DFT results

tungsten molybdenum nitride (W3Mo2N5) in Cm was studied in AM05, where its DOS near EF (about ±0.4 eV) equals 0.528 states/eV per atom.
PbCdTe2 in R-3m was studied in PBEsol (remark: doubtful), where its DOS near EF (about ±0.4 eV) equals 0.151 states/eV per atom.
Within PBE+D3, Cu_Au⁰ in L12 AuCu3 (32-atom supercell) is found to have a DOS near EF (about ±0.4 eV) of 0.270 states/eV per atom.
H_i⁰ in intermetallic MoAl12 in Im-3 (26-atom supercell) was studied in PBE, where its DOS near EF (about ±0.4 eV) equals 0.303 states/eV per atom.
Within PBE, Si_P in a sheet of MnPTe3 (substituted fraction x = 1/6) is found to have a DOS near EF (about ±0.4 eV) of 0.466 states/eV per atom, a spin polarisation in the vicinity of the Fermi level of 36.69 %, a total spin magnetic moment of the cell of 25.16 Bohr magnetons and a maximum local spin moment of 3.924 Bohr magnetons.
Ba substituting for Sr in SrAl4 in I4/mmm (1 in 5) was studied in AM05, where its DOS near EF (about ±0.4 eV) equals 0.300 states/eV per atom.
Within PBE, Al_In in intermetallic Au2InGa2 in P63/mmc (substituted fraction x = 1/6) is found to have a DOS near EF (about ±0.4 eV) of 0.351 states/eV per atom.
Within SCAN, v_Zr⁰ (next to 6 C) in CNZr2 in P-3m1 (36-atom supercell) is found to have a DOS near EF (about ±0.4 eV) of 0.273 states/eV per atom.
Cl_S (next to 3 Mo) in tantalum molybdenum sulfide (TaMoS4) in P-6m2 (6.25% Cl doping) was studied in PBE+D3(BJ), where its DOS near EF (about ±0.4 eV) equals 0.436 states/eV per atom.
Within r2SCAN, Cd_Mg in intermetallic Mg2Sc in P63/mmc (substituted fraction x = 1/16) is found to have a DOS near EF (about ±0.4 eV) of 0.960 states/eV per atom.
A nanosheet of aluminum tantalum telluride (AlTaTe4) was studied in PBE, where its DOS near EF (about ±0.4 eV) equals 0.347 states/eV per atom.
Pt_Co (next to 6 Co, 3 Mo and 3 W) in intermetallic WMo3Co4 in P-6m2 (25% Pt doping) was studied in PBEsol (remark: doubtful), where its DOS near EF (about ±0.4 eV) equals 1.090 states/eV per atom, its total spin magnetic moment of the cell equals 1.091 Bohr magnetons and its maximum local spin moment equals 0.480 Bohr magnetons.
intermetallic NbAl in Cmmm was studied in vdW-DF-C09, where its DOS near EF (about ±0.4 eV) equals 0.542 states/eV per atom.
Within PBE, Ge_Sn in CSnZr2 MAX phase in P63/mmc (12.5% Ge doping) is found to have a DOS near EF (about ±0.4 eV) of 0.362 states/eV per atom.
Within WC, C54 TiSi2 in Fddd is found to have a DOS near EF (about ±0.4 eV) of 0.362 states/eV per atom.
Within r2SCAN, the (100) face of platinum palladium germanide (PtPdGe2) in Pmn21 (film thickness 5.5 Å) is found to have a DOS near EF (about ±0.4 eV) of 0.459 states/eV per atom.